We ran ωB97M-V//ωB97X-D3(BJ) on the gas-phase ion-pair formation e⁻ + SiF3(OtBu) → SiF2(OtBu)⁺ + F⁻ + e⁻ (remark: not checked against measurements) and found that its thermochemical threshold Eth(0 K) is 11.06 eV.
When the gas-phase EI fragmentation pathway CoO2 + e⁻ → CoO + O⁺ + 2e⁻ is calculated with r2SCAN-D4//ωB97X-D3(BJ) (remark: not checked against measurements; a ground state's spin is unsure), the thermochemical threshold Eth(0 K) is 17.55 eV.
When the reaction IrH(CO)2(g) + e⁻ → Ir(CO)2⁺(g) + H⁻(g) + e⁻ is calculated with r2SCAN-D4//ωB97X-D3(BJ) (remark: not checked against measurements; a ground state's spin is unsure), the thermochemical threshold Eth(0 K) is 10.74 eV.
We ran CCSD(T)//ωB97X-D3(BJ) on the gas-phase dissociative ionization e⁻ + SnH3(OiPr) → SnH3⁺ + OiPr + 2 e⁻ (remark: not checked against measurements) and found that its thermochemical threshold Eth(0 K) is 11.07 eV.